First-principles data

At the DFT-r2SCAN level, O at the Σ7 (321)[-111] symmetric tilt grain boundary in bcc Mo (interstitial, 2.69 solute atoms per nm²) shows a shortest O-Mo distance of 2.08 Å, a Bader charge of the O solute of -1.23 e and an expansion normal to the boundary, relative to the clean one of 0.12 Å.